the aqueous oxidation of the Ge-H bond of GeH(SiH3)F-H (a cluster model of SiGe) by peracetic acid, 3 further explicit waters, etchant at 1 mol/L, multistep oxidation by ωB97M-V/SMD//B3LYP-D4 (remark: this method missed its lab check; B3LYP-D4 and ωB97M-V disagree, so the saddle may be misplaced; probably too high, as this functional overestimates saddles with a long O-O bond; ωB97M-V's barriers for Ge and SiGe are far above those from measured etch rates) -> gas-phase electronic contribution to the activation free energy at 25 °C 77.2 kJ/mol, ΔΔG‡_solv (continuum model, 25 °C) 7.6 kJ/mol, ZPE correction to the activation free energy at 25 °C -2.4 kJ/mol, thermal enthalpy contribution to ΔG‡ at 25 °C 2.6 kJ/mol, entropy term (-TΔS) of the free energy barrier at 25 °C 45.2 kJ/mol
amorphous Si3N4 film surface with NH2 and NH site densities of 4.3 and 4.3 nm⁻², respectively, tetrakis(ethylmethylamido)hafnium adsorbed on a full inhibitor layer of acetylacetone (enol) (bound by Hacac + NH2* → C5H7O2* + NH3; 3.4 per nm²), less one molecule per cell,, surface cell area 1.16 nm², p = 10 Pa by transition-state theory on HSE06-D3(BJ)//r2SCAN+rVV10 (remark: not checked against measurements; crowded by its periodic images; one patch of a glass that a learned potential made; the slab has a lower form; with estimated vibrations) -> log10 of the equilibrium fractional coverage by the intact molecule at 250 °C, ignoring reactions -8.2
wurtzite GaN (P6_3mc), Li dopant on a Ga site (LiGa), charge -1, spin 1/2, about C3v symmetry, nucleus: Ga with 4 N at 1.95 to 1.96 Å, 2.97 Å from the atom with the most spin by DFT-HSE06 (remark: the isotropic part lacks core polarization) -> smallest-magnitude principal value of the ⁶⁹Ga hyperfine tensor -4.14 MHz, intermediate-magnitude principal value of the ⁶⁹Ga hyperfine tensor -5.12 MHz, largest-magnitude principal value of the ⁶⁹Ga hyperfine tensor -5.12 MHz
Ti(CH3)Cl2 adspecies on the Si termination of C54 TiSi2(111) by r2SCAN+rVV10//rev-vdW-DF2 (remark: the same calculation in rev-vdW-DF2 missed its lab check; a pose that displaces a surface atom is lower) -> ΔE_form (ref. Ti(s), CH4(g), HCl(g), H2(g)) -2.91 eV
RuSi (Pm-3m), random vacancies on the Ru sublattice, Ru-site fraction 24%, overall site fraction 11.8/100, no phonons, direction-averaged by LDA + Kubo-Greenwood on PBEsol geometries (remark: not checked against measurements; over 15% unsure, as the sampled cells differ) -> electrical resistivity in the T → 0 limit 104 micro-ohm cm, residual electrical resistivity normalized by defect concentration 8.8 μΩ cm per % of sites
a single Ta adatom on Ru(0001) by transition-state theory on r2SCAN+rVV10 (remark: this method missed its lab check on barriers) -> hopping rate per path in the easiest direction at 25 °C 1100 s⁻¹, hopping rate per path in the easiest direction at 100 °C 79000 s⁻¹, hopping rate per path in the easiest direction at 250 °C 1.1e+07 s⁻¹, hopping rate per path in the easiest direction at 400 °C 1.6e+08 s⁻¹
clean W(110), reaction Ti(NMe2)4 → C8H23N4Ti* + H* (by C-H scission; Ti(NMe2)4 = tetrakis(dimethylamido)titanium), cell footprint 1.13 nm² by optB88-vdW//r2SCAN+rVV10 (remark: r2SCAN+rVV10 missed its lab check on barriers) -> surface reaction barrier starting from the adsorbed state 0.41 eV, saddle-point energy relative to the isolated reactants -2.83 eV
interstitial H at the coincidence interface of Si-terminated NiSi2(111) with Ti-terminated TiN(111), one solute per 0.88 nm² of interface, lattice-matched at 7:12 surface cells with a 10.9° twist, mismatch strain of -2.8% and -2.8% taken up by TiN by DFT-r2SCAN (remark: not checked against measurements; an idealized interface, with no sites tried inside the TiN; the conductor would break within itself first) -> E_FS^seg, bulk NiSi2 interstitial site to NiSi2 fracture surface (negative if bound) -2.12 eV
clean amorphous HfO2 surface, reaction Hf(Me2amd)* + H(Me2amd)(g) → Hf(Me2amd)2* + H* (on O) (Me2amd = N,N'-dimethylacetamidinate) at a top Hf atom (originally bonded to 5 O), simulation cell with a 1.19 nm² cross-section parallel to the surface by HSE06-D3(BJ)//r2SCAN+rVV10 (remark: not checked against measurements; a state may be metastable; one patch of a glass that a learned potential made) -> ΔE of ligand uptake -0.51 eV
substoichiometric polar Pca2_1 HfO2 with uncompensated oxygen vacancies occupying 6.25% of the O sublattice, zero stress, Hf32O60 supercell, lowest-energy unconstrained polarization switching path found for 32 formula units by DFT-r2SCAN (remark: not checked against measurements; may be too low; a path that begins at a vacancy wasn't tried) -> polarization reversal barrier 56.0 meV per formula unit
N at the coincidence interface of Rh(111) with TiN(001), one solute atom per 1.00 nm², matched at 16:11 surface cells, rotated by 4.3°, TiN strained by 2.4% and -0.8% by DFT-r2SCAN (remark: this method missed its lab check; an idealized interface, with no sites tried inside the TiN; the host has moments that may be an artifact) -> effect of solute on work of separation, per solute atom, Rice-Wang (positive = cohesion-enhancing, negative = embrittling), TiN-side fracture surface carrying the solute 0.18 eV, change in Griffith work of interfacial separation due to the solute, per unit area, solute on the TiN free surface after cleavage 0.03 J/m2
gaseous Al(NMe2)3⁺, doublet, cation of: tris(dimethylamido)aluminium by ωB97X-D3(BJ) -> ZPE 6.750 eV